{"compound": "Pd5CoGe3", "space_group": "Amm2", "method": "PET-OMat-S (machine-learned potential)", "formation energy [eV/atom]": -0.4}
{"compound": "rhombohedral GaInNSb", "space_group": "R3m, #160", "method": "PET-OMat-S (machine-learned potential)", "formation energy [eV/atom]": 0.1}
{"compound": "cubic magnesium antimonide", "space_group": "Pn-3m, #224", "method": "PET-OMat-S (machine-learned potential)", "formation energy [eV/atom]": -0.2, "expt.": "Mg3Sb2 (P-3m1): formation enthalpy -68.1 kcal/mol"}
{"compound": "orthorhombic intermetallic W₃Cr₃Ga₂", "space_group": "Pmm2, #25", "method": "PBE", "formation energy [eV/atom]": 0.1}
{"compound": "tetragonal Ge₃S₂Se", "space_group": "I4/mmm, #139", "method": "PBEsol", "formation energy [eV/atom]": -0.3}
{"compound": "rhombohedral dicalcium nitride", "space_group": "R-3m, #166", "method": "rSCAN", "remark": "doubtful: it includes the strain energy of another functional's geometry", "formation energy [eV/atom]": -0.9}
{"compound": "monoclinic ordered TiSi₀.₇₅Ge₀.₂₅", "space_group": "C2/m, #12", "method": "r²SCAN", "remark": "doubtful: it includes the strain energy of another functional's geometry", "formation energy [eV/atom]": -0.5}
{"compound": "tetragonal GaAuSeTe", "space_group": "P4mm, #99", "method": "r²SCAN", "formation energy [eV/atom]": 0.0}